First-principles data

MnFePtCo (space group Imm2), -2.4% uniaxial strain along [100]
functional: LDA
theoretical energy gap: 0.00 eV